Relaxed structures from a DFT study of Y on Ir's site at the 1/2⟨110⟩ edge dislocation in Ir (Fm-3m)

They can include metastable forms and reference structures, such as a clean host or a free molecule. Learned potentials proposed many of the starting structures, and made any amorphous part.

The defect in the dipole's cell (Ir743Y), relaxed in PBEsol with the first 500 atoms held:
744
Lattice="42.242 0 0 0.0701 26.5451 2.3458 0 0 9.383" pbc="T T T"
Ir 19.674 1.133 0.743
Ir 2.668 1.22 0.73
Ir 16.853 1.278 0.72
Ir 5.489 1.352 0.706
Ir 8.315 1.439 0.677
Ir 11.181 1.449 0.669
Ir 14.026 1.4 0.69
Ir 28.224 7.383 0.734
Ir 30.926 7.353 0.733
Ir 33.63 7.372 0.733
Ir 36.332 7.435 0.734
Ir 25.526 7.457 0.736
Ir 39.026 7.532 0.736
Ir 22.84 7.565 0.741
Ir 41.702 7.654 0.747
Ir 33.708 0.748 0.805
Ir 36.507 0.834 0.788
Ir 39.303 0.955 0.769
Ir 42.103 1.085 0.75
Ir 20.177 7.7 0.76
Ir 2.107 7.796 0.775
Ir 17.555 7.863 0.803
Ir 4.707 7.96 0.83
Ir 7.276 8.044 0.896
Ir 9.841 8.022 0.949
Ir 12.414 8.031 0.931
Ir 14.977 8.009 0.867
Ir 6.8 3.602 1.431
Ir 9.733 3.622 1.377
Ir 12.665 3.618 1.392
Ir 23.969 3.109 1.533
Ir 37.836 3.08 1.538
Ir 21.181 3.238 1.515
Ir 40.616 3.198 1.523
Ir 1.162 3.329 1.503
Ir 18.383 3.382 1.49
Ir 3.962 3.468 1.474
Ir 15.565 3.534 1.456
Ir 34.949 9.616 1.505
Ir 37.622 9.698 1.511
Ir 40.283 9.813 1.522
Ir 0.686 9.95 1.541
Ir 40.096 16.521 1.542
Ir 29.52 2.937 1.554
Ir 32.292 2.931 1.555
Ir 35.063 2.984 1.55
Ir 18.97 10.005 1.554
Ir 3.313 10.1 1.57
Ir 5.931 10.223 1.606
Ir 13.737 10.248 1.623
Ir 16.351 10.158 1.589
Ir 8.541 10.271 1.633
Ir 11.137 10.272 1.638
Ir 0.492 16.664 1.564
Ir 3.149 16.787 1.577
Ir 5.818 16.881 1.584
Ir 8.494 16.936 1.588
Ir 11.169 16.945 1.59
Ir 13.844 16.908 1.586
Ir 8.284 5.759 2.011
Ir 11.192 5.761 1.983
Ir 14.15 5.728 2.069
Ir 17.116 5.632 2.23
Ir 5.264 5.703 2.182
Ir 30.916 5.138 2.314
Ir 25.435 5.249 2.306
Ir 28.178 5.171 2.312
Ir 33.652 5.159 2.313
Ir 36.393 5.227 2.308
Ir 39.138 5.327 2.3
Ir 22.684 5.359 2.296
Ir 41.892 5.447 2.288
Ir 19.923 5.49 2.277
Ir 2.424 5.579 2.26
Ir 36.253 11.873 2.282
Ir 38.904 11.98 2.296
Ir 41.544 12.115 2.315
Ir 1.937 12.261 2.339
Ir 38.68 18.671 2.3
Ir 41.312 18.822 2.337
Ir 40.864 25.39 2.347
Ir 1.424 25.523 2.329
Ir 4.221 25.648 2.309
Ir 18.241 25.573 2.321
Ir 7.017 25.749 2.291
Ir 15.44 25.696 2.301
Ir 9.823 25.798 2.282
Ir 12.638 25.779 2.285
Ir 17.726 12.317 2.352
Ir 4.569 12.395 2.368
Ir 15.094 12.433 2.383
Ir 7.204 12.476 2.398
Ir 9.835 12.503 2.415
Ir 12.462 12.49 2.409
Ir 1.739 18.95 2.353
Ir 4.428 19.056 2.357
Ir 7.128 19.131 2.358
Ir 15.235 19.091 2.356
Ir 9.832 19.166 2.358
Ir 12.534 19.152 2.358
Ir 38.052 25.254 2.368
Ir 6.901 1.404 3.036
Ir 12.611 1.437 3.022
Ir 9.741 1.451 3.015
Ir 35.109 0.785 3.143
Ir 37.904 0.892 3.124
Ir 40.702 1.019 3.105
Ir 1.263 1.153 3.086
Ir 18.266 1.205 3.077
Ir 4.078 1.289 3.065
Ir 15.44 1.345 3.052
Ir 26.874 7.415 3.08
Ir 29.575 7.362 3.079
Ir 32.278 7.357 3.079
Ir 34.981 7.399 3.079
Ir 24.181 7.507 3.083
Ir 37.68 7.48 3.08
Ir 21.505 7.63 3.094
Ir 40.367 7.59 3.086
Ir 0.788 7.722 3.104
Ir 18.86 7.777 3.123
Ir 3.413 7.877 3.145
Ir 37.529 14.145 3.074
Ir 40.161 14.284 3.102
Ir 0.554 14.429 3.126
Ir 3.196 14.561 3.144
Ir 16.465 14.604 3.149
Ir 0.226 21.094 3.146
Ir 2.979 21.211 3.135
Ir 5.723 21.307 3.128
Ir 13.938 21.339 3.125
Ir 8.463 21.368 3.123
Ir 11.2 21.38 3.123
Ir 16.264 7.949 3.179
Ir 5.994 8.019 3.209
Ir 13.695 8.034 3.247
Ir 5.849 14.661 3.157
Ir 8.505 14.715 3.168
Ir 11.159 14.723 3.171
Ir 13.813 14.687 3.163
Ir 39.701 20.963 3.17
Ir 8.557 8.041 3.273
Ir 11.129 8.018 3.297
Ir 8.262 3.624 3.741
Ir 11.193 3.619 3.722
Ir 19.783 3.308 3.849
Ir 2.56 3.398 3.836
Ir 5.374 3.54 3.803
Ir 16.979 3.456 3.82
Ir 14.134 3.597 3.773
Ir 33.611 9.59 3.849
Ir 30.906 2.926 3.9
Ir 28.134 2.964 3.897
Ir 33.677 2.951 3.899
Ir 36.449 3.028 3.89
Ir 25.36 3.052 3.886
Ir 39.225 3.137 3.877
Ir 22.576 3.172 3.871
Ir 42.009 3.262 3.859
Ir 36.286 9.652 3.853
Ir 38.954 9.752 3.861
Ir 20.285 9.927 3.886
Ir 41.608 9.879 3.876
Ir 2.001 10.024 3.9
Ir 17.659 10.085 3.916
Ir 4.623 10.17 3.934
Ir 38.783 16.446 3.872
Ir 41.413 16.594 3.9
Ir 1.818 16.728 3.917
Ir 4.482 16.838 3.927
Ir 7.156 16.914 3.933
Ir 9.832 16.946 3.935
Ir 12.507 16.933 3.934
Ir 15.18 16.873 3.929
Ir 40.962 23.214 3.93
Ir 1.507 23.342 3.911
Ir 4.286 23.459 3.897
Ir 7.058 23.548 3.886
Ir 15.374 23.501 3.892
Ir 9.83 23.593 3.882
Ir 12.601 23.575 3.884
Ir 15.043 10.213 3.953
Ir 7.238 10.257 3.968
Ir 9.84 10.274 3.984
Ir 12.435 10.265 3.979
Ir 38.165 23.075 3.957
Ir 9.744 5.763 4.33
Ir 6.777 5.737 4.43
Ir 12.648 5.752 4.35
Ir 15.676 5.691 4.517
Ir 24.061 5.301 4.647
Ir 37.765 5.274 4.65
Ir 21.305 5.423 4.634
Ir 40.514 5.385 4.641
Ir 1.031 5.513 4.623
Ir 3.833 5.646 4.58
Ir 18.526 5.561 4.604
Ir 37.58 11.921 4.634
Ir 5.619 25.703 4.646
Ir 14.04 25.745 4.637
Ir 8.418 25.781 4.63
Ir 11.232 25.798 4.628
Ir 29.547 5.148 4.66
Ir 32.284 5.142 4.66
Ir 26.807 5.205 4.655
Ir 35.022 5.188 4.657
Ir 40.225 12.045 4.651
Ir 0.62 12.187 4.672
Ir 3.253 12.332 4.699
Ir 5.886 12.443 4.729
Ir 16.41 12.382 4.713
Ir 13.778 12.468 4.744
Ir 39.99 18.75 4.668
Ir 0.401 18.888 4.692
Ir 3.081 19.006 4.701
Ir 5.777 19.098 4.703
Ir 13.885 19.127 4.703
Ir 8.48 19.154 4.704
Ir 11.183 19.165 4.704
Ir 36.641 25.188 4.726
Ir 39.46 25.323 4.703
Ir 42.266 25.457 4.684
Ir 2.823 25.587 4.665
Ir 16.84 25.638 4.656
Ir 8.52 12.495 4.755
Ir 11.148 12.501 4.761
Ir 19.675 1.132 5.434
Ir 42.103 1.085 5.442
Ir 2.668 1.22 5.422
Ir 16.853 1.279 5.411
Ir 5.489 1.353 5.398
Ir 8.315 1.439 5.369
Ir 11.181 1.449 5.36
Ir 14.027 1.4 5.381
Ir 28.224 7.383 5.425
Ir 30.926 7.353 5.424
Ir 33.63 7.372 5.425
Ir 36.332 7.435 5.425
Ir 25.526 7.457 5.427
Ir 39.026 7.532 5.428
Ir 22.84 7.565 5.433
Ir 41.702 7.653 5.439
Ir 38.845 14.211 5.434
Ir 33.708 0.748 5.496
Ir 36.507 0.834 5.479
Ir 39.303 0.955 5.46
Ir 20.177 7.7 5.451
Ir 2.107 7.796 5.467
Ir 17.555 7.863 5.494
Ir 4.706 7.96 5.521
Ir 41.478 14.357 5.46
Ir 1.874 14.498 5.481
Ir 4.521 14.617 5.497
Ir 7.177 14.694 5.509
Ir 9.832 14.725 5.517
Ir 12.485 14.711 5.514
Ir 15.139 14.652 5.502
Ir 38.296 20.897 5.538
Ir 41.089 21.03 5.501
Ir 1.604 21.155 5.486
Ir 4.352 21.263 5.477
Ir 7.094 21.343 5.471
Ir 15.309 21.3 5.474
Ir 9.832 21.38 5.468
Ir 12.568 21.366 5.469
Ir 7.276 8.044 5.588
Ir 9.841 8.022 5.641
Ir 12.414 8.031 5.622
Ir 14.977 8.009 5.559
Ir 15.564 3.534 6.148
Ir 6.8 3.602 6.122
Ir 9.733 3.622 6.068
Ir 12.665 3.618 6.084
Ir 29.52 2.937 6.245
Ir 32.292 2.931 6.246
Ir 35.063 2.984 6.241
Ir 23.969 3.109 6.225
Ir 37.836 3.08 6.229
Ir 21.181 3.238 6.207
Ir 40.616 3.198 6.214
Ir 1.162 3.329 6.194
Ir 18.384 3.381 6.181
Ir 3.962 3.468 6.166
Ir 34.949 9.616 6.197
Ir 37.622 9.698 6.203
Ir 40.283 9.813 6.213
Ir 0.686 9.95 6.232
Ir 18.97 10.005 6.245
Ir 40.096 16.521 6.234
Ir 2.897 23.403 6.249
Ir 16.763 23.449 6.244
Ir 5.673 23.508 6.236
Ir 13.988 23.544 6.232
Ir 8.444 23.577 6.229
Ir 11.215 23.592 6.228
Ir 3.313 10.1 6.262
Ir 5.931 10.223 6.298
Ir 13.737 10.248 6.314
Ir 16.351 10.158 6.28
Ir 8.541 10.271 6.324
Ir 11.137 10.272 6.33
Ir 0.492 16.664 6.256
Ir 3.149 16.787 6.269
Ir 5.818 16.881 6.276
Ir 8.494 16.936 6.28
Ir 11.169 16.945 6.281
Ir 13.844 16.908 6.277
Ir 39.565 23.145 6.288
Ir 0.115 23.28 6.266
Ir 8.284 5.759 6.702
Ir 11.192 5.761 6.675
Ir 14.15 5.728 6.76
Ir 17.116 5.632 6.922
Ir 5.264 5.703 6.873
Ir 30.916 5.138 7.006
Ir 25.435 5.249 6.998
Ir 28.178 5.17 7.004
Ir 33.652 5.159 7.005
Ir 36.393 5.227 7
Ir 39.138 5.327 6.992
Ir 22.684 5.359 6.987
Ir 41.892 5.447 6.98
Ir 19.923 5.49 6.968
Ir 2.424 5.579 6.952
Ir 36.253 11.873 6.973
Ir 38.904 11.98 6.988
Ir 41.544 12.115 7.006
Ir 1.936 12.261 7.031
Ir 17.726 12.317 7.043
Ir 38.68 18.671 6.992
Ir 41.312 18.822 7.029
Ir 1.739 18.95 7.044
Ir 4.428 19.056 7.048
Ir 7.128 19.131 7.049
Ir 15.235 19.091 7.048
Ir 9.832 19.166 7.05
Ir 12.534 19.152 7.049
Ir 40.864 25.39 7.039
Ir 1.424 25.523 7.02
Ir 4.221 25.648 7.001
Ir 18.241 25.573 7.013
Ir 7.017 25.749 6.983
Ir 15.441 25.696 6.992
Ir 9.823 25.798 6.973
Ir 12.638 25.779 6.977
Ir 4.569 12.395 7.059
Ir 15.094 12.433 7.075
Ir 7.204 12.476 7.089
Ir 9.835 12.503 7.106
Ir 12.462 12.49 7.101
Ir 38.052 25.254 7.06
Ir 15.44 1.345 7.743
Ir 6.901 1.405 7.728
Ir 12.611 1.437 7.714
Ir 9.741 1.451 7.706
Ir 35.109 0.785 7.834
Ir 37.904 0.892 7.816
Ir 40.702 1.019 7.797
Ir 1.264 1.153 7.778
Ir 18.266 1.205 7.769
Ir 4.078 1.289 7.756
Ir 26.874 7.415 7.772
Ir 29.575 7.362 7.77
Ir 32.278 7.357 7.77
Ir 34.981 7.399 7.771
Ir 24.181 7.507 7.775
Ir 37.68 7.48 7.772
Ir 21.505 7.63 7.786
Ir 40.367 7.59 7.777
Ir 0.788 7.722 7.796
Ir 18.86 7.777 7.815
Ir 3.413 7.877 7.837
Ir 37.529 14.145 7.766
Ir 40.161 14.284 7.794
Ir 0.554 14.429 7.817
Ir 3.196 14.561 7.835
Ir 16.465 14.604 7.841
Ir 5.849 14.661 7.849
Ir 0.226 21.094 7.838
Ir 2.979 21.211 7.827
Ir 5.723 21.307 7.819
Ir 13.938 21.339 7.817
Ir 8.463 21.368 7.815
Ir 11.2 21.38 7.814
Ir 16.264 7.949 7.87
Ir 5.994 8.019 7.9
Ir 13.695 8.034 7.938
Ir 8.505 14.715 7.86
Ir 11.159 14.723 7.863
Ir 13.813 14.687 7.855
Ir 39.701 20.963 7.862
Ir 8.558 8.041 7.964
Ir 11.129 8.018 7.988
Ir 8.262 3.625 8.433
Ir 11.194 3.619 8.413
Ir 19.783 3.308 8.541
Ir 2.56 3.398 8.527
Ir 5.374 3.54 8.494
Ir 16.979 3.456 8.511
Ir 14.134 3.597 8.465
Ir 33.611 9.59 8.54
Ir 36.286 9.652 8.545
Ir 30.906 2.926 8.592
Ir 28.134 2.964 8.589
Ir 33.677 2.951 8.591
Ir 36.449 3.028 8.582
Ir 25.359 3.052 8.578
Ir 39.225 3.137 8.568
Ir 22.576 3.172 8.562
Ir 42.009 3.262 8.551
Ir 38.954 9.752 8.553
Ir 20.285 9.927 8.577
Ir 41.608 9.879 8.567
Ir 2.001 10.024 8.591
Ir 17.659 10.085 8.608
Ir 4.623 10.17 8.625
Ir 15.043 10.213 8.644
Ir 38.783 16.446 8.564
Ir 41.413 16.594 8.592
Ir 1.818 16.728 8.609
Ir 4.482 16.838 8.619
Ir 7.156 16.914 8.624
Ir 9.832 16.946 8.627
Ir 12.507 16.933 8.625
Ir 15.18 16.873 8.62
Ir 38.165 23.075 8.649
Ir 40.962 23.214 8.622
Ir 1.507 23.342 8.603
Ir 4.286 23.459 8.588
Ir 7.058 23.548 8.577
Ir 15.374 23.501 8.583
Ir 9.83 23.593 8.574
Ir 12.601 23.575 8.575
Ir 7.238 10.257 8.659
Ir 9.84 10.274 8.675
Ir 12.435 10.265 8.671
Ir 9.744 5.764 9.022
Ir 12.648 5.752 9.041
Ir 6.776 5.737 9.122
Ir 15.676 5.691 9.209
Ir 26.807 5.205 9.347
Ir 35.022 5.188 9.348
Ir 24.061 5.301 9.339
Ir 37.765 5.274 9.342
Ir 21.305 5.423 9.326
Ir 40.515 5.385 9.332
Ir 1.031 5.513 9.315
Ir 3.833 5.646 9.271
Ir 18.526 5.561 9.295
Ir 37.58 11.921 9.326
Ir 40.225 12.045 9.342
Ir 16.84 25.638 9.348
Ir 5.619 25.703 9.337
Ir 14.04 25.745 9.329
Ir 8.418 25.781 9.322
Ir 11.232 25.798 9.319
Ir 29.547 5.148 9.351
Ir 32.284 5.142 9.352
Ir 0.62 12.187 9.363
Ir 3.253 12.332 9.39
Ir 5.886 12.443 9.421
Ir 16.41 12.382 9.404
Ir 8.52 12.495 9.446
Ir 13.777 12.468 9.436
Ir 39.99 18.75 9.36
Ir 0.401 18.888 9.384
Ir 3.081 19.006 9.393
Ir 5.777 19.098 9.395
Ir 13.885 19.127 9.395
Ir 8.48 19.154 9.395
Ir 11.183 19.165 9.395
Ir 36.641 25.188 9.417
Ir 39.46 25.323 9.395
Ir 42.266 25.457 9.375
Ir 2.823 25.587 9.356
Ir 11.148 12.501 9.452
Ir 38.845 14.211 10.126
Ir 41.478 14.357 10.152
Ir 1.874 14.498 10.172
Ir 4.521 14.617 10.188
Ir 7.177 14.694 10.201
Ir 9.832 14.725 10.209
Ir 12.485 14.711 10.206
Ir 15.139 14.652 10.194
Ir 38.296 20.897 10.23
Ir 41.089 21.03 10.192
Ir 1.604 21.155 10.178
Ir 4.352 21.263 10.168
Ir 7.094 21.343 10.162
Ir 15.309 21.3 10.166
Ir 9.832 21.38 10.16
Ir 12.568 21.366 10.161
Ir 2.897 23.403 10.941
Ir 16.763 23.449 10.936
Ir 5.673 23.508 10.928
Ir 13.988 23.544 10.924
Ir 8.444 23.577 10.92
Ir 11.215 23.592 10.92
Ir 39.565 23.145 10.979
Ir 0.115 23.28 10.957
Ir 30.914 0.737 0.817
Ir 28.089 0.763 0.801
Ir 25.287 0.852 0.787
Ir 22.481 0.993 0.767
Ir 32.246 16.248 1.445
Ir 29.639 16.27 1.437
Ir 26.747 3 1.548
Ir 26.925 9.634 1.505
Ir 29.597 9.582 1.501
Ir 32.273 9.576 1.501
Ir 24.257 9.724 1.514
Ir 21.603 9.85 1.529
Ir 27.039 16.301 1.475
Ir 34.855 16.269 1.47
Ir 24.43 16.404 1.502
Ir 37.472 16.371 1.507
Ir 21.797 16.556 1.541
Ir 19.163 16.705 1.565
Ir 16.509 16.825 1.578
Ir 30.953 18.519 2.115
Ir 28.386 18.469 2.209
Ir 33.531 18.469 2.171
Ir 36.095 18.516 2.237
Ir 28.288 11.824 2.267
Ir 30.94 11.797 2.262
Ir 33.595 11.811 2.269
Ir 25.633 11.893 2.281
Ir 22.987 12.012 2.298
Ir 20.353 12.159 2.321
Ir 25.769 18.541 2.286
Ir 23.202 18.708 2.304
Ir 20.572 18.861 2.342
Ir 21.049 25.435 2.343
Ir 17.913 18.992 2.352
Ir 26.699 25.124 2.392
Ir 29.569 25.115 2.435
Ir 32.417 25.084 2.424
Ir 35.242 25.136 2.398
Ir 23.863 25.288 2.371
Ir 29.628 14.033 3.021
Ir 32.258 14.02 3.02
Ir 34.893 14.052 3.041
Ir 26.687 0.8 3.142
Ir 23.892 0.915 3.12
Ir 21.081 1.061 3.101
Ir 26.998 14.056 3.057
Ir 24.366 14.171 3.074
Ir 21.734 14.319 3.104
Ir 19.104 14.474 3.129
Ir 19.425 21.139 3.145
Ir 16.677 21.255 3.134
Ir 29.492 0.738 3.154
Ir 32.319 0.74 3.158
Ir 24.925 20.845 3.238
Ir 36.885 20.832 3.231
Ir 22.181 21.001 3.177
Ir 28.168 20.797 3.422
Ir 33.873 20.766 3.402
Ir 31 20.762 3.451
Ir 28.261 9.601 3.848
Ir 30.935 9.573 3.846
Ir 30.949 16.25 3.789
Ir 25.732 16.333 3.836
Ir 28.346 16.267 3.807
Ir 33.55 16.25 3.801
Ir 36.164 16.311 3.834
Ir 25.59 9.672 3.854
Ir 22.929 9.784 3.865
Ir 23.108 16.469 3.868
Ir 20.482 16.633 3.901
Ir 17.838 16.77 3.918
Ir 20.94 23.257 3.928
Ir 18.152 23.391 3.906
Ir 26.571 22.92 3.991
Ir 35.341 22.936 3.997
Ir 23.734 23.112 3.976
Ir 29.59 22.943 4.071
Ir 32.439 22.912 4.055
Ir 27.087 18.521 4.524
Ir 29.688 18.511 4.474
Ir 32.253 18.486 4.48
Ir 34.812 18.479 4.545
Ir 29.615 11.802 4.609
Ir 32.267 11.799 4.611
Ir 34.924 11.836 4.62
Ir 24.309 11.944 4.636
Ir 26.961 11.857 4.619
Ir 24.477 18.612 4.61
Ir 37.384 18.586 4.617
Ir 21.667 12.078 4.654
Ir 19.038 12.238 4.681
Ir 21.889 18.783 4.671
Ir 19.248 18.929 4.692
Ir 16.575 19.046 4.7
Ir 28.111 25.105 4.75
Ir 25.292 25.196 4.724
Ir 22.451 25.362 4.705
Ir 19.644 25.505 4.678
Ir 30.997 25.099 4.781
Ir 33.832 25.098 4.759
Ir 28.315 14.043 5.381
Ir 30.944 14.024 5.361
Ir 33.575 14.029 5.374
Ir 25.679 14.115 5.408
Ir 36.211 14.09 5.402
Ir 23.045 14.235 5.431
Ir 30.91 0.735 5.505
Ir 28.089 0.762 5.495
Ir 25.289 0.852 5.478
Ir 22.491 0.986 5.455
Ir 20.418 14.398 5.463
Ir 17.784 14.543 5.485
Ir 23.577 20.923 5.543
Ir 20.8 21.07 5.501
Ir 18.054 21.2 5.484
Ir 35.398 20.793 5.664
Ir 26.679 20.8 5.758
Ir 29.565 20.794 5.764
Ir 32.426 20.756 5.785
Ir 32.248 16.246 6.14
Ir 29.649 16.256 6.146
Ir 26.746 2.999 6.239
Ir 26.924 9.633 6.195
Ir 29.598 9.581 6.192
Ir 32.272 9.579 6.193
Ir 24.256 9.723 6.205
Ir 21.604 9.852 6.221
Ir 27.044 16.304 6.171
Ir 34.857 16.27 6.16
Ir 24.416 16.383 6.199
Ir 37.473 16.371 6.199
Ir 21.798 16.554 6.233
Ir 19.162 16.705 6.256
Ir 16.509 16.826 6.27
Ir 25.193 22.988 6.324
Ir 36.761 23.004 6.319
Ir 22.334 23.18 6.292
Ir 19.549 23.327 6.263
Ir 31.013 22.927 6.413
Ir 33.902 22.907 6.376
Ir 28.063 22.967 6.364
Ir 25.786 18.512 6.84
Ir 28.391 18.541 6.782
Ir 30.958 18.503 6.808
Ir 33.533 18.471 6.856
Ir 36.096 18.517 6.929
Ir 28.286 11.818 6.961
Ir 30.938 11.801 6.955
Ir 33.597 11.809 6.96
Ir 25.635 11.888 6.974
Ir 22.988 12.014 6.992
Ir 20.351 12.154 7.012
Ir 23.22 18.702 6.993
Ir 20.577 18.86 7.025
Ir 17.915 18.992 7.044
Ir 21.05 25.433 7.037
Ir 26.704 25.144 7.095
Ir 29.558 25.101 7.117
Ir 32.418 25.089 7.116
Ir 35.241 25.135 7.088
Ir 23.879 25.268 7.053
Ir 29.636 14.013 7.711
Ir 32.263 14.014 7.711
Ir 26.999 14.081 7.734
Ir 34.894 14.051 7.732
Ir 29.496 0.74 7.848
Ir 26.689 0.796 7.835
Ir 23.889 0.918 7.813
Ir 21.083 1.06 7.79
Ir 24.356 14.145 7.76
Ir 21.73 14.314 7.794
Ir 19.102 14.473 7.82
Ir 19.43 21.139 7.834
Ir 16.68 21.255 7.824
Ir 32.323 0.744 7.851
Ir 25.01 20.816 7.925
Ir 36.888 20.833 7.922
Ir 22.189 20.996 7.872
Ir 28.259 20.907 8.029
Ir 33.887 20.768 8.084
Ir 30.999 20.757 8.159
Ir 28.26 9.602 8.54
Ir 30.935 9.573 8.537
Ir 25.59 9.674 8.546
Ir 30.951 16.239 8.479
Ir 33.553 16.245 8.49
Ir 25.724 16.313 8.521
Ir 28.343 16.269 8.488
Ir 36.165 16.312 8.526
Ir 22.928 9.783 8.557
Ir 23.105 16.458 8.557
Ir 20.479 16.628 8.59
Ir 17.837 16.771 8.61
Ir 23.754 23.09 8.638
Ir 20.944 23.255 8.623
Ir 18.153 23.391 8.599
Ir 26.588 22.921 8.719
Ir 35.345 22.937 8.687
Ir 32.441 22.912 8.753
Ir 29.629 22.968 8.769
Ir 29.705 18.474 9.158
Ir 32.265 18.486 9.177
Ir 34.807 18.476 9.236
Y 27.056 18.758 9.208
Ir 29.613 11.803 9.303
Ir 32.268 11.797 9.302
Ir 34.924 11.836 9.312
Ir 24.309 11.944 9.33
Ir 26.96 11.863 9.312
Ir 21.667 12.081 9.347
Ir 24.433 18.566 9.338
Ir 37.383 18.587 9.309
Ir 19.037 12.237 9.373
Ir 21.863 18.784 9.358
Ir 19.253 18.93 9.384
Ir 16.575 19.046 9.392
Ir 25.286 25.204 9.415
Ir 22.46 25.356 9.388
Ir 19.644 25.504 9.369
Ir 28.121 25.101 9.45
Ir 31.008 25.112 9.474
Ir 33.834 25.099 9.451
Ir 30.943 14.02 10.055
Ir 33.574 14.031 10.066
Ir 25.682 14.122 10.098
Ir 28.315 14.054 10.068
Ir 36.211 14.09 10.094
Ir 23.05 14.242 10.127
Ir 20.42 14.397 10.155
Ir 17.784 14.543 10.177
Ir 23.597 20.919 10.219
Ir 20.798 21.073 10.195
Ir 18.053 21.2 10.175
Ir 35.393 20.792 10.355
Ir 29.504 20.748 10.46
Ir 32.454 20.76 10.469
Ir 26.589 20.975 10.608
Ir 25.079 23.049 11.013
Ir 36.76 23.003 11.011
Ir 22.333 23.182 10.977
Ir 19.547 23.327 10.956
Ir 30.993 22.909 11.106
Ir 33.908 22.91 11.068
Ir 28.195 22.959 11.098
